Within LDA, titanium on the zirconium site (TiZr) (14-fold site) in Zr3MoRh2 (space group P4/mmm) (1/12 substitution) is found to have a density of states within about 0.4 eV of the Fermi level of 0.713 states/eV per atom. Within HSE12s, SrMg6Ge2 (space group P4/mmm) is found to have a density of states within about 0.4 eV of the Fermi level of 0.292 states/eV per atom. A neutral vacancy on the vanadium sublattice (v_{V}) (site 2 of 7) in V15Co (space group Cmmm) (32-atom simulation cell) was studied in r²SCAN, where its density of states within about 0.4 eV of the Fermi level equals 1.422 states/eV per atom. Within GGA-PBEsol, V2P (space group Pnma) is found to have a density of states within about 0.4 eV of the Fermi level of 0.809 states/eV per atom. Magnesium on the scandium site (MgSc) in ScIr3B2 (space group P6/mmm) (25% Mg substitution) was studied in r2SCAN-L (remark: doubtful: the cells may differ in a second way, such as a distortion that only some of them made, so their differences needn't come from the stated change), where its density of states within about 0.4 eV of the Fermi level equals 0.310 states/eV per atom. A neutral oxygen interstitial (O_{i}) in Zr7TaC4N4 (space group Pm) (32-atom simulation cell) was studied in GGA-PBEsol, where its density of states within about 0.4 eV of the Fermi level equals 0.291 states/eV per atom. Within HSE06, palladium on the molybdenum site (PdMo) in MoP2 (space group Cmc21) (1/12 substitution) is found to have a density of states within about 0.4 eV of the Fermi level of 0.131 states/eV per atom. Within optPBE-vdW, copper on the rhodium site (CuRh) in MgRhPtAl (space group F-43m) (1/8 substitution) is found to have a density of states within about 0.4 eV of the Fermi level of 0.412 states/eV per atom.